DFT results

When C<sub>8</sub>H<sub>6</sub>N<sub>2</sub>O<sub>5</sub>W [P-1] is calculated with r2SCAN+rVV10, the splitting of the top two valence bands is 0.00 eV.
We ran DFT-r2SCAN on CdHf(PO<sub>4</sub>)<sub>2</sub> [C2/m] and found that its splitting of the top two valence bands is 0.24 eV.
We ran r2SCAN+rVV10 on Cs<sub>3</sub>KAu<sub>6</sub>S<sub>5</sub> [P31m] and found that its splitting of the top two valence bands is 0.00 eV.
We ran DFT-r2SCAN on CsSc(HPO<sub>4</sub>)<sub>2</sub> [P2<sub>1</sub>/c] and found that its splitting of the top two valence bands is 0.00 eV.
When BaAlBO<sub>4</sub> [Cm] is calculated with DFT-r2SCAN, the splitting of the top two valence bands is 0.05 eV.
When Ra<sub>2</sub>LuSbO<sub>6</sub> [Fm-3m] is calculated with DFT-r2SCAN, the splitting of the top two valence bands is 0.00 eV.
When RbRh<sub>5</sub>S<sub>8</sub> [C2/m] is calculated with DFT-r2SCAN, the splitting of the top two valence bands is 0.16 eV.
When KBeP [Pnma] is calculated with DFT-r2SCAN, the splitting of the top two valence bands is 0.00 eV.
We ran DFT-r2SCAN on RbEr(SO<sub>4</sub>)<sub>2</sub> [P-3] and found that its splitting of the top two valence bands is 0.00 eV.
We ran DFT-r2SCAN on Sn3B4O9 [P21/c] and found that its splitting of the top two valence bands is 0.23 eV.
When C14H13O5P [P-1] is calculated with r2SCAN+rVV10, the splitting of the top two valence bands is 0.00 eV.
When SrGa<sub>2</sub>P<sub>2</sub> [P2/m] is calculated with DFT-r2SCAN, the splitting of the top two valence bands is 0.44 eV.
When C<sub>8</sub>H<sub>5</sub>F<sub>3</sub>N<sub>2</sub>O [P-1] is calculated with r2SCAN+rVV10, the splitting of the top two valence bands is 0.42 eV.
We ran r2SCAN+rVV10 on C<sub>4</sub>H<sub>6</sub>N<sub>4</sub>O<sub>4</sub> [P-1] and found that its splitting of the top two valence bands is 0.26 eV.
When BiAuBr<sub>6</sub> [P-1] is calculated with r2SCAN+rVV10, the splitting of the top two valence bands is 0.01 eV.
We ran r2SCAN+rVV10 on C9H8BrNO2 [P-1] and found that its splitting of the top two valence bands is 0.27 eV.
We ran r2SCAN+rVV10 on K<sub>3</sub>Na<sub>2</sub>GaBr<sub>6</sub> [C2/m] and found that its splitting of the top two valence bands is 1.15 eV.
When Sr<sub>2</sub>GaNbO<sub>6</sub> [I4/m] is calculated with DFT-r2SCAN, the splitting of the top two valence bands is 0.00 eV.
When Rb<sub>3</sub>Ac<sub>2</sub>BiSe<sub>6</sub> [C2/m] is calculated with r2SCAN+rVV10, the splitting of the top two valence bands is 0.01 eV.
We ran r2SCAN+rVV10 on ordered In<sub>0.5</sub>Al<sub>0.5</sub>Sb [P-4m2] and found that its splitting of the top two valence bands is 0.00 eV.
When BaMg<sub>3</sub>(P<sub>2</sub>O<sub>7</sub>)<sub>2</sub> [P2<sub>1</sub>/c] is calculated with DFT-r2SCAN, the splitting of the top two valence bands is 0.00 eV.
When Zr<sub>2</sub>OS<sub>3</sub> [C2/m] is calculated with DFT-r2SCAN, the splitting of the top two valence bands is 0.75 eV.
When C6H10N2O4 [Ibam] is calculated with r2SCAN+rVV10, the splitting of the top two valence bands is 0.17 eV.
When Ca<sub>2</sub>ScF<sub>7</sub> [P2<sub>1</sub>/c] is calculated with DFT-r2SCAN, the splitting of the top two valence bands is 0.00 eV.
When CsMgH3 [Pmmn] is calculated with DFT-r2SCAN, the splitting of the top two valence bands is 0.09 eV.
When double perovskite Cs<sub>2</sub>NaInCl<sub>6</sub> is calculated with r2SCAN+rVV10, the splitting of the top two valence bands is 0.00 eV.
We ran r2SCAN+rVV10 on K5AgP2 [P63/mmc] and found that its splitting of the top two valence bands is 0.00 eV.
We ran DFT-r2SCAN on monoclinic CsPbVO4 [P21/m] and found that its splitting of the top two valence bands is 0.00 eV.
We ran DFT-r2SCAN on HfS [I4<sub>1</sub>md] and found that its splitting of the top two valence bands is 1.86 eV.
When (NH<sub>4</sub>)<sub>2</sub>Zn(H<sub>2</sub>P<sub>2</sub>O<sub>7</sub>)<sub>2</sub>·2H<sub>2</sub>O [P-1] is calculated with r2SCAN+rVV10, the splitting of the top two valence bands is 0.07 eV.
We ran DFT-r2SCAN on A-type La<sub>2</sub>O<sub>3</sub> and found that its splitting of the top two valence bands is 0.08 eV.
We ran r2SCAN+rVV10 on C<sub>13</sub>H<sub>14</sub>ClN<sub>3</sub>O<sub>2</sub> [P2<sub>1</sub>] and found that its splitting of the top two valence bands is 0.00 eV.